Calculated properties

B3LYP-D4/C-PCM predicts that the second transition state in the aqueous cleavage of the Sn-N bond of SnF3-NHSn(OH)3 (a cluster model of the oxidised surface of a nitride of Sn) by HF2⁻ (3 further explicit waters, etchant at 1 mol/L, a path on which the metal first binds the new group; at this point: Sn-F forms, Sn-O breaks and H transfer) has a Sn-N distance (bond to the leaving group) of 2.152 Å, a magnitude of the imaginary frequency of 133 cm-1, a Sn-F distance (forming bond) of 2.503 Å and an angle between the forming bond and the bond to the leaving group of 68 degrees.

DFT-HSE06 gives P on Ga's site in zinc-blende GaP (F-43m) (charge -1, spin 1/2, about C3v symmetry, nucleus: Ga with 4 P at 2.35 to 2.37 Å, 3.99 Å from the atom with the most spin, mean of 6 alike) a net spin on the atom (in its Voronoi cell) of 0.008 electrons, a net s spin on the atom (in its PAW sphere) of -0.001 electrons, a net p spin on the atom (in its PAW sphere) of -0.002 electrons and a net d spin on the atom (in its PAW sphere) of 0.005 electrons.

optB88-vdW on rev-vdW-DF2 geometries predicts that an ordered monolayer of the sulfonic acid C12H26O3S (R-SO3H → RSO3* + H*, R = dodecyl, H* on a surface anion) on bare tetragonal SrTiO3(001), SrO-ended (Γ = 2.2 molecules nm⁻², 2/cell) (remark: not checked against measurements) has a reaction energy per molecule (from the uncoated surface and the gas, negative if favourable) of -4.26 eV.

PBEsol on HSE06 geometries gives a gallium substitutional on magnesium complexed with a titanium substitutional on magnesium (GaMg–TiMg) in MgO (charge 0, spin 1/2, about C2v symmetry, nucleus: O with 4 Mg at 1.90 to 2.15 Å and 1 Ti at 2.05 Å, 2.05 Å from the atom with the most spin, mean of 2 alike) (remark: this charge is never the stable one) an isotropic ¹⁷O hyperfine coupling a of 10.8 MHz, an axial ¹⁷O hyperfine coupling b (A∥ = a + 2b) of 2.35 MHz, a quadrupole coupling eQVzz/h of ¹⁷O of 2.77 MHz and a net spin on the atom (in its Voronoi cell) of 0.013 electrons.

rev-vdW-DF2//r²SCAN+rVV10 gives the reaction P2(g) → P2* (adsorption of a growth species) on c(4×4)α reconstruction of clean GaAs(001) (lateral cell area of 1.28 nm²) (remark: not checked against measurements) an adsorption energy (negative if bound) of -1.04 eV.

r²SCAN+rVV10 gives the ligand transfer F* + GaCl3 → Cl* + GaFCl2, which hands Cl to a top In atom (originally bonded to 3 O and 3 F) on fluorinated In2O3(111) surface of the bixbyite phase at a F coverage of 3.4 nm⁻² (A = 1.78 nm² per surface cell) a length of the new Cl-In bond in the product of 2.62 Å.

r²SCAN+rVV10 gives the ligand transfer O* + SOF2 → O-SOF* + F*, which hands F to a top Zn atom (originally bonded to 3 O) on clean wurtzite ZnO(10-10) surface (A = 1.34 nm² per surface cell) (remark: not checked against measurements) an adsorption energy before reaction (negative if bound) of -0.96 eV and a reaction energy (from the separated reactants to the product) of -2.21 eV.

PBE0-D3(BJ) on r²SCAN+rVV10 geometries predicts that the reaction B-N + CH3OH → B-OCH3 + H-N of one molecule with one B-N bond in a-SiBCN containing 8 at.% H (Si28B24N54C8H10 cell) (typical-bond average, N = 3) (remark: barely checked against measurements; the glass is a bond-switching model; this glass's gap and easiest reactions may be those of defects; probably about 0.2 eV too low, to judge by coupled cluster on molecules; many such bonds gave no path; at some sites the attacked bond doesn't fully break; at some sites the H passes by way of another atom) has a transition-state energy (relative to the free gas and the empty glass) of 1.32 eV and an activation barrier (from the molecule's lowest state beside the bond) of 2.04 eV.

DFT-PBEsol predicts that interstitial O at the (10-11) twin boundary in TaN with the WC structure (solute coverage of one atom per 0.90 nm²) (remark: not checked against measurements) has a segregation energy from an interstitial site in bulk TaN (negative if bound) (most stable site) of -3.22 eV.

DD-r²SCAN + one-dimensional multiphonon theory with HSE06 coupling gives a sulfur substitutional on oxygen (SO) in rutile SnO2 (total magnetic moment 1 μB for q = +1 and 0 μB for q = 0) (remark: one charge is never the lowest (negative U); other routes probably dominate; depends on where the coupling is taken; such values missed their lab check badly, and real capture can be far faster) a direct multiphonon capture cross-section at 300 K (electron capture at charge +1) of 1.9e-24 cm².

DFT-HSE06 predicts that an aluminum substitutional on silicon complexed with an aluminum substitutional on silicon (AlSi–AlSi) in α-quartz SiO2 (P3_221) (ground-state structure at each charge state q) (remark: not checked against measurements) has a transition level above valence band (0/-1) of 1.15 eV, a pressure coefficient of the transition level's height above the valence band (0/-1) of -39 meV/GPa and a pressure coefficient of the transition level's depth below the conduction band (0/-1) of 144 meV/GPa.

collision theory for hard spheres 5 Å across gives the gas-phase ligand exchange Ru(CH3)Cl3 + Al(CH3)3 → Ru(CH3)2Cl2 + Al(CH3)2Cl (remark: not checked against measurements; no saddle was found, and the real rate may be far lower; needs a change of spin, so may be far slower) a log10 of an upper bound on the rate constant in cm³ molecule⁻¹ s⁻¹ (100 °C, singlet path, high-pressure limit) of -9.5, a log10 of an upper bound on the rate constant in cm³ molecule⁻¹ s⁻¹ (200 °C, singlet path, high-pressure limit) of -9.5, a log10 of an upper bound on the rate constant in cm³ molecule⁻¹ s⁻¹ (300 °C, singlet path, high-pressure limit) of -9.4 and a log10 of an upper bound on the rate constant in cm³ molecule⁻¹ s⁻¹ (400 °C, singlet path, high-pressure limit) of -9.4.

DFT-HSE06 predicts that S on C's site next to a vacancy of C in C (Fd-3m) (charge -1, spin 1/2, about D3d symmetry, nucleus: C with 4 C at 1.53 to 1.55 Å, 4.08 Å from the atom with the most spin, mean of 12 alike) has a principal ¹³C hyperfine value (smallest in size) of 3.83 MHz, a principal ¹³C hyperfine value (middle in size) of 3.91 MHz, a principal ¹³C hyperfine value (largest in size) of 5.12 MHz and a core-polarization part of the isotropic ¹³C hyperfine coupling of -0.29 MHz.

ωB97M-V/C-PCM//B3LYP-D4 gives the reaction of F⁻(aq) with the low-k SiOCH model cluster Si(OH)3-CH3 that breaks the Si–C bond (associative path, 1 extra explicit water, 1 M etchant) (remark: this method missed its lab check; B3LYP-D4 and ωB97M-V disagree, so the saddle may be misplaced; with so few waters the barrier may be far off) a Gibbs energy barrier at 25 °C (largest rise from the reactants or any minimum reached first) of 135.3 kJ/mol and a log10 of the Eyring rate per bond in s⁻¹ (25 °C, 1 mol/L of etchant) of -10.9.

G0W0@ωB97X-D3(BJ)//ωB97X-D3(BJ) predicts that gaseous RhCp(NCMe) (name: (acetonitrile)(cyclopentadienyl)rhodium) (remark: not checked against measurements) has a binding energy of occupied level 13 (counted from the highest, with levels of like energy grouped) of 14.9 eV, a binding energy of occupied level 14 (counted from the highest, with levels of like energy grouped) of 14.9 eV, a binding energy of occupied level 15 (counted from the highest, with levels of like energy grouped) of 16.5 eV, a binding energy of occupied level 16 (counted from the highest, with levels of like energy grouped) of 18.0 eV, a binding energy of occupied level 17 (counted from the highest, with levels of like energy grouped) of 18.4 eV and a binding energy of occupied level 18 (counted from the highest, with levels of like energy grouped) of 23.0 eV.

DFT-HSE06 gives a calcium substitutional on aluminum complexed with a fluorine substitutional on oxygen (CaAl–FO) in α-Al2O3 (R-3c) (ground-state structure at each charge state q) (remark: the supercell may bias an open shell's anisotropy; not checked against measurements) a lowest principal value of the elastic dipole (positive if it expands the crystal) (charge +1, Fermi level at the valence band top) of 15.7 eV, a middle principal value of the elastic dipole (positive if it expands the crystal) (charge +1, Fermi level at the valence band top) of 21.0 eV and a highest principal value of the elastic dipole (positive if it expands the crystal) (charge +1, Fermi level at the valence band top) of 27.8 eV.